crystal  space group  case  functional  result
NaIn2PuI6  R3  -  r²SCAN+rVV10  energy above the ground-state hull 45 meV/atom; E_coh per atom 2.91 eV/atom; D_calc 4.92 g/cm3; ΔHf (incl. SOC) -0.998 eV/atom
As2 Ba1 Sn2  R-3m  -  DFT-HSE06  calculated Eg^SOC 0.00 eV
B3 Ga1 Ni10  Fm-3m  -  DFT-r2SCAN  average Ni Bader charge 0.04 e; average Ga Bader charge 0.53 e; average B Bader charge -0.31 e
Sc3CuAg2  P4/mmm  -  DFT-r2SCAN  elastic constant C11 129 GPa; elastic constant C12 68.7 GPa; elastic constant C13 75.6 GPa; elastic constant C33 123 GPa; elastic constant C44 50.5 GPa; elastic constant C66 43.2 GPa
La2YAl  P4mm  -  DFT-r2SCAN  distance between the nearest yttrium and aluminum atoms 3.14 Å; distance between the nearest lanthanum and aluminum atoms 3.32 Å; distance between the nearest lanthanum and yttrium atoms 3.67 Å
ZnNiCrO(PO4)2  Pnma  -  r²SCAN+U  valence-band effective DOS at room temperature 2.2e+20 cm⁻³; splitting between the top valence band and the next same-spin band 0.00 eV; depth of the opposite-spin valence-band top below the VBM 0.45 eV
As2O3  P21  -  r²SCAN+rVV10 shifted to the HSE06 gap  direct absorption edge (α = 1 μm⁻¹) 4.75 eV; calculated absorption onset energy minus bandgap 0.15 eV; direct absorption edge (α = 10 μm⁻¹) 5.16 eV; direct-transition absorption coefficient α(589 nm) 0.00 per μm; η_max of an ideal 0.5 μm thick solar cell (direct transitions only) 0.0 %
La5Si2Bi2  Cmce  -  r²SCAN+rVV10  magnetic moment 0.25 μ_B/atom
Al4 Mg1 S7  Pmn2_1  -  DFT-r2SCAN  average Mg Bader charge 1.70 e; average Al Bader charge 2.35 e; average S Bader charge -1.58 e
C12H21NO2  P-1  -  r²SCAN + SOC  valence-band spin splitting Δv 0.00 meV; valence-band spin-splitting constant 0.00 eV Å; conduction band spin-splitting energy 0.00 meV; conduction band spin splitting parameter αc 0.00 eV Å
Ag1 Ba1 S3 Y1  P2_1/m  -  r²SCAN+rVV10  compression modulus 54 GPa
ScPt2Sn  Fm-3m  119Sn Mössbauer spectrum  DFT-r2SCAN  chemical isomer shift of tin relative to SnO2 or CaSnO3 1.41 mm/s; Mössbauer quadrupole splitting of tin 0.00 mm/s